{"compound": "Sr2BiAlO6", "space_group": "R-3", "method": "DFT-HSE06", "calculated minimum direct energy gap [eV]": 2.28}
{"compound": "Cd(OH)2", "space_group": "P-3m1", "method": "DFT-HSE06", "calculated minimum direct energy gap [eV]": 3.85}
{"compound": "AgH3F4", "space_group": "R-3", "method": "DFT-HSE06", "calculated minimum direct energy gap [eV]": 4.54}
{"compound": "Lu3CuSiS7", "space_group": "P63", "method": "DFT-HSE06", "calculated minimum direct energy gap [eV]": 3.08}
{"compound": "Ca5As6P2", "space_group": "C2/m", "method": "DFT-HSE06", "calculated minimum direct energy gap [eV]": 1.65}
{"compound": "LiW2N4H3", "space_group": "R3m", "method": "vdW-DF3-opt2", "calculated minimum direct energy gap [eV]": 1.54}
{"compound": "Ba2NiZrO6", "space_group": "Fm-3m", "method": "DFT-HSE06", "calculated minimum direct energy gap [eV]": 1.98}
{"compound": "AlSeCl", "space_group": "P21/m", "method": "DFT-HSE06", "calculated minimum direct energy gap [eV]": 4.20}
{"compound": "RbCuSe", "space_group": "Cmcm", "method": "DFT-HSE06", "calculated minimum direct energy gap [eV]": 2.93, "density [g cm⁻³]": 3.97, "energy relative to competing phases [meV atom⁻¹]": 46}
{"compound": "Li2GeSeS2", "space_group": "Cmc21", "method": "DFT-HSE06", "calculated minimum direct energy gap [eV]": 3.51}
{"compound": "Na3SbS3", "space_group": "P213", "method": "DFT-HSE06", "calculated minimum direct energy gap [eV]": 3.33}
{"compound": "rock-salt RbI", "method": "DFT-HSE06", "calculated minimum direct energy gap [eV]": 4.93, "measured": "band gap = 6.1 eV (rocksalt)"}
{"compound": "Cs2LiAsO4", "space_group": "Cmc21", "method": "DFT-HSE06", "calculated minimum direct energy gap [eV]": 5.95}
{"compound": "CuInTe2", "space_group": "I-42d", "method": "DFT-HSE06", "calculated minimum direct energy gap [eV]": 1.02, "measured": "band gap = 0.94 eV (chalcopyrite, single crystal, 1.1e+17 carriers per cm³, 300 K, p-type, as-grown with slight In excess, optical absorption)"}
{"compound": "AlNbV2O9", "space_group": "C2/m", "method": "DFT-r2SCAN", "calculated minimum direct energy gap [eV]": 1.81}
{"compound": "tetragonal TlS", "space_group": "I4/mcm", "method": "DFT-HSE06", "calculated minimum direct energy gap [eV]": 1.58, "measured": "TlS (TlS II, α-NaFeO2 type, R-3m): optical gap = 1.0 eV (298 K, metastable high-pressure phase, measured at ambient pressure; approximate, ±0.1 eV, optical absorption)"}